First-principles data

Task: estimate the DD-RSH-CAM result for W on Zr's site in ZrO2 in P42/nmc.
Answer: nearest-neighbour distance d$_{NN}$ of W (neighbour: O), charge -4 1.91 Å and off-center displacement of W (charge state -4) 0.71 Å